DFT results

Compound & Space group & Method & Result & measured \\
\hline
potassium borofluoride & P-3m1, No. 164 & r2SCAN+rVV10 & density 2.22 g/cm³; energy above competing phases 71 meV/atom; cohesive energy 5.01 eV/atom & KBF4 (orthorhombic, Pnma): density = 2.498 g/cm³ (293 K) \\
La2LuGe2 & P4/mbm, No. 127 & r²SCAN & formation energy -0.88 eV/atom & - \\
CdSnSCl2 & Cmcm, No. 63 & r2SCAN+rVV10 & volume 24.6 Å³/atom & - \\
Rb3VCl5 & Cmcm, No. 63 & r2SCAN+rVV10 & formation energy -2.10 eV/atom & - \\
CaWMoO7 & P1 & HSE & theoretical band gap 3.17 eV & - \\
Mn4Co3Al & R3m & r²SCAN & density 7.21 g/cm³; cohesive energy 4.09 eV/atom; states at Fermi level 0.32 per eV per atom & - \\
CoFeF6 & P21/c, No. 14 & r²SCAN & magnetic moment 0.00 μB/atom & - \\
Mn8Ni5Rh3 & Pm-3m & r²SCAN & largest atomic moment 3.77 μB; magnetisation 2.07 T; size of the spin polarisation at Fermi level 82 %; lead of parallel spins over the best other order 111 meV per magnetic atom & - \\
Au2SiS4 & I222, No. 23 & HSE & theoretical band gap 1.43 eV & - \\
RbYTe2 & P63/mmc, No. 194 & HSE & theoretical least direct gap 2.92 eV & - \\
WFeP2 & P21/m, No. 11 & r²SCAN & largest atomic moment 2.17 μB; magnetisation 0.00 T; size of the spin polarisation at Fermi level 0.0 %; lead of parallel spins over the best other order -99 meV per magnetic atom & - \\
Co2Sc3F15 & Amm2, No. 38 & r2SCAN+U & density 2.87 g/cm³; energy above competing phases 28 meV/atom & - \\